| formula | symmetry | method | formation energy from the elements [eV/atom] |
|---|---|---|---|
| orthorhombic Ta2NbReSe8 | No. 25 | rev-vdW-DF2 | -0.74 |
| tetragonal Y3PtAg2 | No. 123 | MACE-MPA-0 (machine-learned potential) | -0.64 |